{"compound": "CCHCHCC_ads on molybdenum (321)", "method": "rev-vdW-DF2", "d(C_ads–Mo_surf), shortest [Å]": 2.03, "maximum C-C bond length within the adsorbate [Å]": 1.46, "length of the C–H bond in the adsorbed state [Å]": 1.10}